Formula  Symmetry  System  Method  Remark  Smallest-magnitude principal value of the ¹⁷⁷Hf hyperfine tensor [MHz]  Principal component of A(¹⁷⁷Hf) with the second-largest magnitude [MHz]  Principal component of A(¹⁷⁷Hf) with the largest absolute value [MHz]
monoclinic HfO2  P21/c  Nb on Hf's site next to a vacancy of O, charge -1, spin 1, on the O site with 4 Hf at a mean 2.20 Å, about C1 symmetry, nucleus: Hf with 7 O at 2.04 to 2.26 Å, 3.41 Å from the atom with the most spin  HSE06  hardly checked against measurements for such a metal; the isotropic part lacks core polarization  8.46  8.88  9.21